Calculated properties

Within HSEsol, the (100) surface of ThZn4 [I4/mmm] (6.3 Å film) is found to have a near-Fermi-level density of states (DOS, window half-width ≈ 0.2 eV) of 0.747 states/eV per atom.

Ba5InAl5 [P-6m2] was studied in HSE, where its near-Fermi-level density of states (DOS, window half-width ≈ 0.4 eV) equals 0.549 states/eV per atom.

Neutral interstitial germanium in Ge3Si [R-3] (supercell of 64 atoms) was studied in r²SCAN (remark: doubtful: the cell, or its vacuum, may be too small for this result), where its near-Fermi-level density of states (DOS, window half-width ≈ 0.4 eV) equals 0.225 states/eV per atom.

Ba3NiS4 [R-3c] was studied in SCAN+rVV10, where its theoretical band-gap energy equals 0.58 eV.

Within TM, the In4S3Se3 (100) surface [C2] (19.6 Å slab) is found to have a VBM depth below vacuum of 5.90 eV.

Hf2MoO6 [C2/m] was studied in GGA-PBEsol (remark: doubtful: the result may have an error that comes from the set-up or the analysis), where its max. atomic spin moment m_s equals 1.199 μ_B.

A neutral selenium-site vacancy (6-fold site) in Ca2Al2Se5 [P-3m1] (vs. pure elements, 36 atoms/cell) was studied in MACE-MPA-0+D3(BJ) (machine-learned potential), where its formation energy E_f equals 3.60 eV.

ZnBi2O4 [C2/m] was studied in r2SCAN+rVV10, where its formation energy per atom equals -1.38 eV per atom.

Within PET-OMat-S+D3(BJ) (machine-learned potential), AlGeSe [C2/m] is found to have a G_H of 20.72 GPa, a VRH Young's modulus of 51.88 GPa and a Poisson's ratio ν_H in the Hill approximation of 0.252.

Within r2SCAN+D3(BJ), Sn substituting for Sb (site 1 of 3) in hexagonal Sb2Te [P-3m1] (1 in 24) is found to have a near-Fermi-level density of states (DOS, window half-width ≈ 0.4 eV) of 0.163 states/eV per atom.

ZrMnGe [I4/mmm] was studied in r2SCAN+rVV10, where its average volume per atom equals 17.4 A^3/atom.

Within MACE-MPA-0 (machine-learned potential), a neutral sulfur-site vacancy in Cd2OS [Pnma] (vs. pure elements, 32 atoms/cell) is found to have a formation energy E_f of 1.73 eV.

A neutral tellurium-site vacancy in LaYSbTe [R3m] (supercell of 28 atoms) was studied in r2SCAN+rVV10, where its near-Fermi-level density of states (DOS, window half-width ≈ 0.4 eV) equals 0.452 states/eV per atom.

the Mg6RhBi2 (10-10) surface [P-62m] (14.0 Å slab) was studied in HSE, where its theoretical band-gap energy equals 0.00 eV.

Within HSE, KScTl2I6 [R3] is found to have a theoretical width of the largest electronic gap close to E_F of 3.414 eV and a theoretical energy separation between the highest filled and lowest empty states of 3.414 eV.

An antimony substitutional on phosphorus in WPO5 [C2/c] (1 of 4 replaced) was studied in HSE (remark: doubtful: the average over energy may be far from the value at the Fermi level itself, and can even change the other way), where its near-Fermi-level density of states (DOS, window half-width ≈ 0.4 eV) equals 0.069 states/eV per atom.

D019 WCo3 [P63/mmc] was studied in GGA-PBEsol, where its near-Fermi-level density of states (DOS, window half-width ≈ 0.4 eV) equals 0.830 states/eV per atom, its spin polarization P close to the Fermi level equals -5.08 % and its max. atomic spin moment m_s equals 0.308 μ_B.

A neutral platinum-site vacancy (12-fold site) in Ba2CaPt7B2 [C2/m] (supercell of 36 atoms) was studied in r²SCAN, where its average outward displacement of the defect's nearest neighbors equals 0.007 angstrom and its maximum displacement of a host atom from its unrelaxed position equals 0.057 angstrom.

The (010) surface of Ti2Al [Pnma] (9.0 Å film) was studied in r²SCAN, where its near-Fermi-level density of states (DOS, window half-width ≈ 0.2 eV) equals 1.148 states/eV per atom.

Be8Se5O3 [Cm] was studied in MS2 (remark: doubtful: the cell and its end members may not have kept one structure), where its mixing energy relative to BeO and BeSe in the P63mc structure equals 315.8 meV per atom.

BaLaGe2 [Cmcm] was studied in PBEsol+D3(BJ), where its near-Fermi-level density of states (DOS, window half-width ≈ 0.4 eV) equals 0.694 states/eV per atom.

Within GGA-PBEsol, an iron substitutional on chromium in CrCu7 [Fm-3m] (1 of 4 replaced) is found to have a substitution energy E_sub of -0.16 eV.

Within DD-r2SCANH, a boron substitutional on carbon (site 3 of 3) in Si3C [R3] (1 of 12 replaced) is found to have a theoretical width of the largest electronic gap close to E_F of 0.616 eV and a max. atomic spin moment m_s of 0.064 μ_B.

Within HSE12, a sheet of Y2O2BrI [P4mm] (1 layer) (remark: doubtful) is found to have a VBM depth below vacuum of 7.00 eV.

Within r2SCAN+rVV10, NaCuZr2F11 [P-1] is found to have a max. atomic spin moment m_s of 0.813 μ_B.

Within HSE, a neutral O vacancy (site 1 of 2) in La2NiGaO6 [C2/m] (40-atom cell, from the pure elements) (remark: doubtful: it includes the strain energy of another functional's geometry) is found to have a formation energy E_f of 2.16 eV.

Within HSE, CsKMnCl4Br2 [I-4m2] (remark: doubtful: it includes the strain energy of another functional's geometry) is found to have a mixing energy relative to K2MnCl4Br2 and Cs2MnCl4Br2 in the I4/mmm structure of 6.691 meV per atom.

The (11-20) surface of ZrTi2Pt3Si3 [P3m1] (6.3 Å film) was studied in r²SCAN, where its theoretical band-gap energy equals 0.00 eV.

Within r²SCAN, a neutral vanadium-site vacancy (site 1 of 3) in TiV3O8 [Pm] (supercell of 24 atoms) is found to have a cell spin magnetic moment of 1 μ_B and a max. atomic spin moment m_s of 0.383 μ_B.

the Sn2Ge3SeTe4 (010) surface [Imm2] (12.0 Å slab) was studied in HSE, where its electron affinity (EA) equals 3.61 eV.

Within GGA-PBEsol, the VCu2 (10-10) surface [P6/mmm] (7.2 Å slab) is found to have a γ_surf of 2.62 J m-2.

Within GGA-PBEsol, the (001) surface of CoNi4 [I4/m] (6.9 Å film) is found to have a γ_surf of 2.72 J m-2.